With PET-OMat-S (machine-learned potential), we obtain for Nb3Fe (C2/m) a highest Gamma-point phonon wavenumber of the calculated cell of 257.4 cm-1.